Computed values

Crystal  Symmetry  System  Method  Result
(112̄0)-oriented NbBiLi₂O₆ surface  R3̄, No. 148  5.3 Å film  r2SCAN meta-GGA  surface energy 0.98 J/m²
rock-salt SnSb  Fm-3m  (110) surface, 4.3 Å film  MACE-MPA-0 (machine-learned potential)  surface energy 0.19 J/m²
LaB₆  Pm3̄m, No. 221  -  WC  density of states within about 0.4 eV of the Fermi level 0.127 states/eV per atom
ordered NiGe₀.₅Si₀.₅  Pmn2₁, No. 31  -  DFT (PBE)  formation energy -0.38 eV per atom